r2SCAN+rVV10 in VASP predicts that Fe_4/ML-MoS2 (ML = monolayer) (lowest-energy geometry found, no chemical reaction with the support) (remark: this method missed its lab check) has a binding energy per atom against free atoms (positive if bound) of 2.79 eV.